Simulation summary

Formula	System	Theory	Average Mg–C bond length over 4 bonds to the defect Mg [Å]	Total spin magnetic moment [Bohr magnetons]
4H-silicon carbide	Mg_Si defect, 4H polytype, charge state +1, C_3v symmetry	r2SCAN	2.117	3